KRb3Cd2Cl4Br4 [Amm2]
functional: MS1
mixing energy relative to Rb2CdCl2Br2 and K2CdCl2Br2 in the I4/mmm structure: 0.785 meV/atom